Relaxed structures from a DFT study of the In vacancy at the In core of the 90° Shockley partial in InP (F-43m)

They can include metastable forms and reference structures, such as a clean host or a free molecule. Learned potentials proposed many of the starting structures, and made any amorphous part.

The defect in the dipole's cell (In287P288, charge +1), relaxed in r2SCAN:
575
Lattice="20.4103 -20.5032 0.021 22.9027 20.5032 -0.0398 0 0 16.707" pbc="T T T"
P 16.283 -14.078 0.012
P 11.416 -10.655 0.027
P 18.675 -10.666 0.011
In 13.831 -9.757 0.022
In 21.094 -9.82 0.004
P 21.135 -7.259 0.011
P 28.305 -7.278 0.002
P 13.867 -7.166 0.018
In 16.319 -6.354 0.03
In 23.547 -6.402 0.004
In 30.7 -6.431 0.023
In 8.971 -6.319 0.012
P 30.779 -3.864 0.012
P 37.694 -3.92 0.001
P 16.43 -3.792 0.048
P 23.686 -3.84 0.004
P 8.895 -3.742 0
In 3.959 -2.973 0.003
In 18.892 -2.966 0.027
In 26.095 -2.966 -0.006
In 1.135 0.435 0
In 21.669 0.443 0.016
In 8.281 0.462 0.041
P 36.885 2.945 -0.005
P 22.042 2.987 0.003
In 17.38 3.902 0.002
In 24.468 3.863 -0.005
P 17.427 6.443 0.001
P 24.591 6.421 -0.001
P 31.883 6.365 0.042
In 19.823 7.284 -0.001
In 27.014 7.272 0.004
In 34.307 7.259 -0.003
P 12.649 9.8 -0.02
P 19.835 9.835 0.005
P 27.058 9.838 -0.003
In 15.043 10.636 0.03
In 22.231 10.696 -0.007
In 29.477 10.704 0.01
P 22.18 13.255 -0.013
P 29.461 13.276 -0.013
In 17.391 14.035 -0.002
In 24.584 14.109 -0.021
In 19.64 17.503 -0.03
P 3.569 -0.432 0.064
P 19.226 -0.421 0.075
In 31.864 3.784 0.115
P 15.005 13.183 0.089
In 14.435 0.707 0.24
In 33.182 -3.082 0.291
P 33.933 -0.609 0.902
P 12.023 0.671 1.355
P 36.008 -0.621 1.743
P 11.507 2.823 1.801
P 12.685 -3.581 2.041
P 30.041 -0.497 2.008
In 25.357 0.444 1.995
In 40.863 0.457 2.039
In 6.811 3.861 2.046
In 13.812 3.936 2.047
In 9.083 7.252 2.022
In 23.226 17.518 2.05
P 22.863 20.067 2.044
P 17.636 -17.497 2.089
In 20.05 -16.642 2.092
P 19.919 -14.087 2.093
P 27.104 -14.093 2.069
In 15.03 -13.252 2.101
In 22.327 -13.24 2.087
P 15.032 -10.667 2.101
P 22.288 -10.683 2.089
P 29.458 -10.708 2.072
In 31.858 -9.898 2.083
In 10.212 -9.759 2.117
In 17.463 -9.812 2.101
In 24.69 -9.827 2.086
P 31.842 -7.361 2.093
P 24.72 -7.271 2.09
P 10.22 -7.162 2.107
P 17.511 -7.242 2.113
In 19.943 -6.399 2.101
In 27.121 -6.431 2.086
In 12.641 -6.235 2.079
P 27.222 -3.871 2.08
P 5.212 -3.82 2.101
P 20.084 -3.839 2.108
In 36.512 -3.135 2.105
In 22.512 -2.971 2.087
In 29.617 -3.04 2.096
In 7.617 -2.906 2.089
In 15.242 -2.852 2.121
P 22.907 -0.427 2.065
In 4.835 0.432 2.127
P 4.433 2.975 2.064
P 18.458 2.978 2.103
P 25.695 2.99 2.067
In 35.547 3.726 2.082
In 20.865 3.846 2.094
In 28.153 3.824 2.075
P 35.509 6.326 2.072
P 20.986 6.406 2.09
P 28.237 6.394 2.084
P 13.819 6.463 2.068
In 30.672 7.241 2.133
In 16.233 7.255 2.093
In 23.39 7.276 2.087
P 16.236 9.802 2.113
P 23.428 9.837 2.084
P 30.703 9.827 2.099
In 18.628 10.663 2.095
In 25.839 10.696 2.082
P 18.581 13.217 2.096
P 25.806 13.259 2.072
In 20.968 14.091 2.078
In 28.219 14.124 2.071
P 20.839 16.648 2.059
In 34.222 -6.535 2.224
P 7.312 -0.373 2.227
In 18.032 0.44 2.175
P 15.556 -0.329 2.296
P 33.033 2.888 2.252
P 34.163 -3.996 2.413
In 32.346 0.419 2.651
In 28.815 0.428 4.039
In 37.092 0.435 3.993
In 10.351 3.779 4.032
P 26.427 -0.441 4.131
P 39.576 -0.428 4.056
In 1.167 0.44 4.147
P 7.968 2.962 4.115
P 14.892 2.981 4.134
In 39.296 3.849 4.13
P 10.299 6.354 4.063
P 24.442 16.654 4.142
In 19.638 17.533 4.135
P 21.25 -17.513 4.176
In 23.654 -16.662 4.171
P 16.277 -14.092 4.182
P 23.517 -14.108 4.173
In 25.913 -13.26 4.162
In 18.701 -13.239 4.179
P 11.417 -10.671 4.198
P 18.675 -10.677 4.183
P 25.859 -10.708 4.171
In 28.258 -9.887 4.162
In 13.827 -9.753 4.179
In 21.092 -9.828 4.178
P 21.136 -7.268 4.183
P 28.249 -7.343 4.174
P 13.853 -7.156 4.167
In 30.658 -6.594 4.187
In 23.543 -6.405 4.175
In 8.984 -6.321 4.206
In 16.31 -6.348 4.195
P 30.636 -4.07 4.169
P 37.703 -3.898 4.206
P 16.419 -3.783 4.207
P 23.677 -3.848 4.174
P 8.928 -3.71 4.206
In 11.429 -3.116 4.213
In 3.942 -2.987 4.185
In 18.891 -2.962 4.194
In 26.084 -2.99 4.164
P 3.582 -0.443 4.165
P 19.277 -0.423 4.221
In 21.726 0.438 4.167
P 29.349 2.948 4.185
P 22.063 2.985 4.169
P 36.855 2.979 4.15
In 17.284 3.84 4.187
In 24.486 3.851 4.157
P 17.395 6.397 4.184
P 24.602 6.414 4.167
P 31.876 6.356 4.245
In 34.307 7.24 4.166
In 12.65 7.284 4.161
In 19.793 7.254 4.177
In 27.022 7.271 4.169
P 12.637 9.821 4.167
P 19.822 9.81 4.179
P 27.063 9.84 4.168
In 15.046 10.613 4.21
In 22.218 10.681 4.173
In 29.484 10.707 4.181
P 22.173 13.24 4.165
P 29.468 13.287 4.165
In 17.39 14.048 4.189
In 24.575 14.098 4.159
In 8.664 0.451 4.306
In 31.846 3.774 4.334
P 15.023 13.154 4.264
In 14.189 0.477 4.398
In 32.92 -3.121 4.492
P 32.242 -0.631 5.132
In 11.395 0.342 5.43
P 30.161 -0.63 5.952
P 36.125 -0.494 6.138
In 40.835 0.443 6.146
P 11.474 2.903 6.119
P 27.112 -14.107 6.24
P 29.465 -10.73 6.235
In 29.576 -3.126 6.242
P 7.147 -0.417 6.228
In 4.744 0.43 6.249
In 25.327 0.457 6.243
P 4.433 2.98 6.231
In 6.826 3.842 6.205
In 13.804 3.898 6.22
In 28.118 3.851 6.247
P 13.831 6.442 6.24
In 9.102 7.215 6.164
P 25.796 13.244 6.248
P 20.837 16.663 6.227
In 23.226 17.531 6.227
P 22.873 20.083 6.188
P 17.612 -17.506 6.261
In 20.035 -16.655 6.261
P 19.907 -14.096 6.27
In 15.071 -13.211 6.272
In 22.318 -13.249 6.261
P 22.277 -10.689 6.269
P 15.048 -10.64 6.262
In 31.852 -9.881 6.282
In 10.212 -9.779 6.292
In 17.478 -9.804 6.27
In 24.679 -9.833 6.255
P 24.703 -7.278 6.267
P 31.842 -7.34 6.298
P 10.223 -7.188 6.291
P 17.523 -7.242 6.269
In 27.107 -6.456 6.263
In 19.951 -6.397 6.27
In 12.659 -6.303 6.282
P 27.183 -3.9 6.266
P 5.19 -3.847 6.273
P 20.093 -3.841 6.271
P 12.729 -3.687 6.321
In 22.519 -2.973 6.265
In 36.505 -3.043 6.277
In 7.588 -2.928 6.317
In 15.261 -2.865 6.314
P 22.91 -0.431 6.253
In 18.071 0.44 6.31
P 18.474 2.981 6.263
P 25.676 3 6.255
In 20.878 3.845 6.255
In 35.64 3.85 6.281
P 20.993 6.405 6.26
P 28.225 6.412 6.265
P 35.556 6.412 6.257
In 16.231 7.259 6.275
In 23.397 7.269 6.255
In 30.658 7.26 6.311
P 16.24 9.806 6.298
P 23.428 9.83 6.258
P 30.695 9.835 6.276
In 18.633 10.658 6.268
In 25.838 10.683 6.257
P 18.593 13.209 6.268
In 20.972 14.103 6.25
In 28.207 14.102 6.256
In 34.233 -6.527 6.368
P 15.608 -0.335 6.403
P 33.218 2.946 6.433
P 34.188 -3.982 6.487
In 33.842 0.468 6.821
P 10.693 -0.426 7.915
In 29.105 0.435 8.196
In 37.367 0.411 8.171
In 10.324 3.849 8.201
P 21.246 -17.514 8.345
In 23.648 -16.66 8.335
P 23.527 -14.101 8.343
In 25.917 -13.222 8.313
P 25.881 -10.669 8.336
In 28.287 -9.842 8.318
P 28.304 -7.282 8.346
P 13.887 -7.216 8.346
In 26.091 -2.963 8.348
In 11.258 -2.88 8.325
P 19.336 -0.438 8.347
P 26.612 -0.431 8.264
P 39.759 -0.441 8.281
In 1.165 0.436 8.333
In 8.308 0.405 8.326
In 21.744 0.445 8.335
P 36.884 2.945 8.348
P 7.959 2.966 8.3
P 22.065 2.992 8.346
P 29.382 2.976 8.315
P 15.007 3.121 8.318
In 24.482 3.866 8.344
In 39.3 3.864 8.325
P 10.275 6.404 8.261
P 24.595 6.421 8.35
In 12.655 7.265 8.326
P 12.648 9.803 8.337
In 22.237 10.703 8.347
P 29.438 13.245 8.347
P 22.183 13.261 8.341
In 24.586 14.114 8.337
P 24.456 16.671 8.318
In 19.642 17.505 8.323
P 16.281 -14.077 8.366
In 18.705 -13.228 8.362
P 11.415 -10.668 8.385
P 18.671 -10.664 8.366
In 13.838 -9.792 8.361
In 21.09 -9.817 8.359
P 21.13 -7.255 8.367
In 8.947 -6.375 8.385
In 16.33 -6.381 8.363
In 23.542 -6.396 8.357
In 30.698 -6.43 8.373
P 30.776 -3.862 8.365
P 37.695 -3.918 8.355
P 8.857 -3.821 8.387
P 16.466 -3.826 8.362
P 23.682 -3.833 8.359
In 3.961 -2.971 8.367
In 18.917 -2.972 8.365
P 3.61 -0.424 8.369
In 17.377 3.917 8.353
P 31.88 6.359 8.397
P 17.445 6.458 8.359
In 34.305 7.25 8.352
In 19.835 7.295 8.352
In 27.015 7.265 8.357
P 19.842 9.845 8.359
P 27.049 9.828 8.351
In 15.042 10.638 8.386
In 29.467 10.681 8.367
P 15.006 13.186 8.443
In 17.392 14.037 8.352
In 31.861 3.779 8.469
In 33.181 -3.083 8.643
In 14.594 0.603 8.574
P 33.93 -0.608 9.257
In 12.094 0.59 9.777
P 36.005 -0.618 10.097
P 12.752 -3.721 10.316
P 11.439 3.029 10.313
In 9.075 7.274 10.335
P 17.641 -17.493 10.441
In 20.056 -16.64 10.439
P 19.922 -14.084 10.445
P 27.094 -14.066 10.398
In 22.333 -13.239 10.434
P 22.289 -10.681 10.442
P 29.455 -10.688 10.409
In 31.857 -9.886 10.435
In 24.692 -9.827 10.43
P 31.843 -7.35 10.445
P 24.717 -7.269 10.441
In 27.121 -6.433 10.433
In 12.665 -6.295 10.408
P 27.218 -3.871 10.434
In 22.509 -2.964 10.446
In 29.613 -3.039 10.45
In 15.275 -2.916 10.439
P 30.031 -0.495 10.366
P 22.913 -0.421 10.429
In 25.362 0.445 10.356
In 40.88 0.461 10.387
P 4.409 2.974 10.406
P 18.511 2.993 10.438
P 25.698 2.992 10.423
In 35.546 3.725 10.436
In 28.154 3.823 10.431
In 6.77 3.893 10.353
In 20.901 3.864 10.44
In 13.792 3.951 10.377
P 35.508 6.324 10.429
P 21.007 6.42 10.441
P 28.237 6.392 10.439
P 13.846 6.484 10.425
In 16.248 7.278 10.444
In 23.406 7.287 10.441
P 23.436 9.847 10.438
In 18.638 10.675 10.448
In 25.846 10.703 10.439
P 18.588 13.228 10.45
P 25.812 13.266 10.428
In 20.974 14.099 10.433
In 28.226 14.132 10.436
P 20.843 16.656 10.413
In 23.23 17.525 10.405
P 22.888 20.076 10.385
In 15.03 -13.252 10.458
P 15.03 -10.668 10.461
In 10.21 -9.767 10.478
In 17.461 -9.809 10.459
P 10.229 -7.181 10.466
P 17.505 -7.239 10.472
In 19.936 -6.393 10.459
P 5.225 -3.811 10.462
P 20.079 -3.831 10.47
In 36.513 -3.131 10.457
In 7.645 -2.912 10.497
P 7.304 -0.367 10.544
P 15.921 -0.438 10.509
In 4.838 0.434 10.455
In 18.286 0.438 10.48
In 30.671 7.237 10.49
P 16.248 9.822 10.468
P 30.702 9.82 10.455
In 34.224 -6.53 10.577
P 33.031 2.887 10.608
P 34.164 -3.992 10.766
In 32.339 0.418 11.004
P 12.328 -0.426 12.165
In 37.099 0.438 12.346
P 39.586 -0.422 12.404
In 28.807 0.427 12.402
In 10.264 3.966 12.38
P 10.261 6.499 12.438
P 21.244 -17.513 12.529
In 23.645 -16.66 12.522
P 16.28 -14.085 12.541
P 23.519 -14.106 12.524
In 18.705 -13.233 12.534
In 25.912 -13.25 12.506
P 18.674 -10.67 12.543
P 25.859 -10.7 12.52
In 28.259 -9.883 12.509
In 21.094 -9.824 12.533
In 13.828 -9.749 12.544
P 21.131 -7.262 12.543
P 28.25 -7.339 12.525
P 13.85 -7.159 12.538
In 30.658 -6.589 12.541
In 23.542 -6.405 12.532
In 9.023 -6.237 12.55
P 30.636 -4.065 12.522
P 23.67 -3.845 12.535
In 3.945 -2.979 12.538
In 26.08 -2.991 12.522
In 11.632 -2.875 12.465
P 3.6 -0.43 12.519
P 26.416 -0.44 12.5
In 1.18 0.441 12.501
P 29.347 2.947 12.544
P 14.933 2.986 12.45
P 22.076 2.991 12.528
P 36.86 2.982 12.504
P 7.886 3.106 12.468
In 17.319 3.847 12.512
In 24.496 3.858 12.516
In 39.302 3.854 12.484
P 17.413 6.403 12.529
P 24.611 6.422 12.523
In 34.307 7.241 12.523
In 12.655 7.311 12.499
In 19.808 7.262 12.526
In 27.03 7.282 12.524
P 12.643 9.846 12.519
P 19.831 9.817 12.532
P 27.076 9.853 12.522
In 22.226 10.688 12.527
In 29.497 10.733 12.532
P 22.178 13.246 12.52
P 29.506 13.316 12.516
In 17.395 14.057 12.543
In 24.58 14.105 12.514
P 24.445 16.661 12.497
In 19.641 17.539 12.488
P 11.418 -10.672 12.558
In 16.302 -6.345 12.561
P 37.706 -3.89 12.559
P 16.411 -3.779 12.582
P 9.063 -3.632 12.552
In 18.882 -2.951 12.556
P 19.32 -0.418 12.635
In 14.701 0.421 12.555
In 21.761 0.442 12.557
P 31.876 6.355 12.602
In 15.053 10.629 12.562
P 15.028 13.167 12.618
In 8.382 0.592 12.695
In 31.844 3.774 12.691
In 32.921 -3.118 12.845
P 32.242 -0.629 13.485
In 10.878 0.641 13.927
P 30.162 -0.63 14.308
P 11.455 3.078 14.431
P 36.127 -0.491 14.489
In 40.839 0.445 14.499
In 13.829 3.909 14.523
P 22.877 20.086 14.54
P 17.615 -17.505 14.616
In 20.037 -16.654 14.619
P 19.912 -14.095 14.624
P 27.091 -14.062 14.612
In 15.072 -13.199 14.632
In 22.324 -13.25 14.616
P 22.282 -10.691 14.622
P 29.456 -10.688 14.606
P 15.045 -10.624 14.633
In 31.855 -9.87 14.636
In 10.212 -9.76 14.642
In 17.476 -9.792 14.632
In 24.685 -9.839 14.613
P 24.707 -7.283 14.621
P 10.227 -7.168 14.637
P 17.513 -7.227 14.642
In 27.11 -6.46 14.619
In 19.944 -6.39 14.633
In 12.651 -6.262 14.644
P 27.185 -3.904 14.62
P 5.209 -3.834 14.619
P 20.078 -3.831 14.641
In 29.577 -3.126 14.597
In 22.509 -2.972 14.628
In 36.506 -3.04 14.631
In 7.613 -2.91 14.602
In 25.317 0.457 14.62
P 4.397 2.98 14.6
P 18.469 2.983 14.612
P 25.673 3.001 14.618
In 20.88 3.845 14.61
In 6.76 3.897 14.577
In 28.116 3.855 14.605
In 35.643 3.852 14.635
P 20.993 6.406 14.616
P 28.227 6.417 14.621
P 35.56 6.415 14.612
P 13.842 6.451 14.572
In 9.077 7.269 14.553
In 16.24 7.266 14.615
In 23.398 7.271 14.61
P 16.245 9.812 14.649
P 23.432 9.833 14.613
P 30.698 9.846 14.629
In 18.638 10.661 14.619
In 25.843 10.689 14.61
P 18.595 13.212 14.621
P 25.806 13.251 14.6
In 20.974 14.105 14.604
In 28.22 14.114 14.596
P 20.837 16.665 14.58
In 23.225 17.533 14.58
P 31.844 -7.331 14.652
In 34.235 -6.521 14.722
P 12.709 -3.668 14.677
In 15.213 -2.885 14.685
P 7.078 -0.41 14.683
P 22.895 -0.429 14.659
In 4.685 0.426 14.658
In 18.048 0.447 14.701
In 30.658 7.269 14.665
P 34.189 -3.977 14.841
P 15.55 -0.34 14.828
P 33.221 2.948 14.787
In 33.844 0.47 15.174
P 10.783 -0.19 16.432
In 37.367 0.411 16.523
In 10.31 3.891 16.52
P 26.622 -0.435 16.622
P 39.759 -0.442 16.631
In 29.112 0.437 16.55
P 7.951 3.009 16.647
P 10.272 6.427 16.638
P 21.241 -17.514 16.71
In 23.642 -16.658 16.712
P 23.523 -14.1 16.707
In 18.707 -13.229 16.715
In 25.911 -13.221 16.702
P 25.881 -10.669 16.705
In 28.284 -9.835 16.697
In 11.29 -2.762 16.676
P 29.385 2.978 16.669
P 14.976 3.155 16.656
In 39.3 3.864 16.679
In 12.662 7.262 16.662
P 24.454 16.666 16.668
